First-principles data

Compound & Symmetry & Theory & Volume per atom [Å^3/atom] \\
\hline
C$_{4}$H$_{5}$NO$_{4}$Se & P-1 & MACE-MPA-0+D3(BJ) (machine-learned potential) & 11.3 \\